Calculated properties

[r2SCAN+rVV10] Ag2BaSb2Sn (space group P-3m1): density of states at the Fermi energy including spin-orbit interaction = 0.07 per eV per atom
[DFT (r2SCAN)] CuPt-type AgPt: density of states at the Fermi energy including spin-orbit interaction = 0.39 per eV per atom
[DFT (r2SCAN)] Ge2Hf2Ni4Si2Zr (space group Immm): density of states at the Fermi energy including spin-orbit interaction = 0.18 per eV per atom
[DFT (r2SCAN)] Cu2Si2SrTh (space group P-3m1): density of states at the Fermi energy including spin-orbit interaction = 0.29 per eV per atom
[DFT (r2SCAN)] AuK4ORb2 (space group P1): density of states at the Fermi energy including spin-orbit interaction = 0.41 per eV per atom
[DFT (r2SCAN)] Al2Au6Pd (space group C2/m): density of states at the Fermi energy including spin-orbit interaction = 0.31 per eV per atom
[DFT (r2SCAN)] Co2SbSc6 (space group Immm): density of states at the Fermi energy including spin-orbit interaction = 0.62 per eV per atom
[DFT (r2SCAN)] Hf4In3W (space group P4/mmm): density of states at the Fermi energy including spin-orbit interaction = 0.74 per eV per atom
[DFT (r2SCAN)] AlFe2Ir2Ti2Zn (space group P-4m2): density of states at the Fermi energy including spin-orbit interaction = 0.24 per eV per atom, atomisation energy per atom including spin-orbit effects = 5.12 eV atom⁻¹
[DFT (r2SCAN)] In4IrRh (space group P4/mmm): density of states at the Fermi energy including spin-orbit interaction = 0.45 per eV per atom
[r2SCAN+rVV10] FrHfCl14 (space group P1): density of states at the Fermi energy including spin-orbit interaction = 0.50 per eV per atom
[DFT (r2SCAN)] Ni7Th2 (space group R-3m): density of states at the Fermi energy including spin-orbit interaction = 0.77 per eV per atom
[DFT (r2SCAN)] Mg5Au (space group Cmcm): density of states at the Fermi energy including spin-orbit interaction = 0.36 per eV per atom
[DFT (r2SCAN)] B4IrRh5 (space group C2/m): density of states at the Fermi energy including spin-orbit interaction = 0.48 per eV per atom, atomisation energy per atom including spin-orbit effects = 6.07 eV atom⁻¹
[DFT (r2SCAN)] Ag8AlSn2 (space group P-1): density of states at the Fermi energy including spin-orbit interaction = 0.26 per eV per atom
[DFT (r2SCAN)] BaRhCuSb2 (space group P4/nmm): density of states at the Fermi energy including spin-orbit interaction = 0.44 per eV per atom
[DFT (r2SCAN)] Au3Ca4Si (space group Pmm2): density of states at the Fermi energy including spin-orbit interaction = 0.55 per eV per atom
[DFT (r2SCAN)] Ba8PdPt2Au (space group P2/m): density of states at the Fermi energy including spin-orbit interaction = 0.46 per eV per atom
[DFT (r2SCAN)] Ra5HO4 (space group C2/m): density of states at the Fermi energy including spin-orbit interaction = 0.27 per eV per atom
[DFT (r2SCAN)] Mg2MnPt9 (space group P4/mmm): density of states at the Fermi energy including spin-orbit interaction = 0.79 per eV per atom, atomisation energy per atom including spin-orbit effects = 4.98 eV atom⁻¹
[r2SCAN+rVV10] Bi2InLa6Te3 (space group C2/m): density of states at the Fermi energy including spin-orbit interaction = 0.37 per eV per atom
[DFT (r2SCAN)] Ru3Ta2Zr (space group P4/mmm): density of states at the Fermi energy including spin-orbit interaction = 0.65 per eV per atom, atomisation energy per atom including spin-orbit effects = 6.97 eV atom⁻¹
[DFT (r2SCAN)] Ag3Ba2GaSn4 (space group P-4m2): density of states at the Fermi energy including spin-orbit interaction = 0.37 per eV per atom
[DFT (r2SCAN)] Pt8Rh2Sb (space group C2/m): density of states at the Fermi energy including spin-orbit interaction = 1.12 per eV per atom
[DFT (r2SCAN)] Sc2ZrSnB (space group P4/mmm): density of states at the Fermi energy including spin-orbit interaction = 0.42 per eV per atom
[DFT (r2SCAN)] Na2YPaS4 (space group P2/m): density of states at the Fermi energy including spin-orbit interaction = 0.31 per eV per atom
[DFT (r2SCAN)] Cu2Sn3 (space group P63/mmc): density of states at the Fermi energy including spin-orbit interaction = 0.39 per eV per atom
[DFT (r2SCAN)] Ir5BeGa4 (space group P4/mmm): density of states at the Fermi energy including spin-orbit interaction = 0.14 per eV per atom
[DFT (r2SCAN)] AuCa2P2Pd (space group P-6m2): density of states at the Fermi energy including spin-orbit interaction = 0.18 per eV per atom
[DFT (r2SCAN)] Hf3P4Pd4 (space group Pm): density of states at the Fermi energy including spin-orbit interaction = 0.09 per eV per atom
[DFT (r2SCAN)] HfInMgZn (space group Pmmm): density of states at the Fermi energy including spin-orbit interaction = 0.32 per eV per atom
[DFT (r2SCAN)] Au2BaCeSn2 (space group P-3m1): density of states at the Fermi energy including spin-orbit interaction = 0.48 per eV per atom